Rh(CH₂CHCH₂)₃* on CH₂CHCH₂-precovered Rh(111), 1.9 CH₂CHCH₂ nm⁻², surface cell area 1.57 nm²; r2SCAN+rVV10//rev-vdW-DF2 (remark: the same calculation in rev-vdW-DF2 missed its lab check on clean surfaces; it may split as it lands; the slab's lower magnetic state isn't used; it binds differently on the clean surface); weakening of adsorption relative to the clean surface (positive if weaker): 0.21 eV
COOH adsorbed on Ru(0001) precovered with 1.9 (EtCp) per nm², 1.59 nm² cell; r2SCAN+rVV10//rev-vdW-DF2 (remark: the same calculation in rev-vdW-DF2 missed its lab check on clean surfaces; the clean surface's cell may differ in width); weakening of adsorption relative to the clean surface (positive if weaker): -0.01 eV
HCO adsorbed on Mo(110) precovered with 1.7 (CH3)3CN per nm², 1.75 nm² cell; RPBE//rev-vdW-DF2 (remark: the same calculation in rev-vdW-DF2 missed its lab check on clean surfaces; the clean surface's cell may differ in width); weakening of adsorption relative to the clean surface (positive if weaker): -0.06 eV